{"compound": "amorphous SiO2 surface with 4.1 OH groups per nm²", "system": "band of the bend of OH bonded to Si (mixed with the motion of the slab's own bonds; antisymmetric Si-O stretch of OH bonded to Si; the 2nd highest in wavenumber of 4 such; 2 modes per cell), cell area 1.5 nm²", "method": "r2SCAN+rVV10", "remark": "such values missed their lab check in r2SCAN+rVV10; one small patch, and a learned potential made the glass", "harmonic wavenumber of the lowest mode in the band [cm^-1]": 1049, "maximum harmonic wavenumber among the band's modes [cm^-1]": 1063, "harmonic frequency (E ⊥ surface) [cm^-1]": 1061, "harmonic wavenumber for an electric field parallel to the surface [cm^-1]": 1050}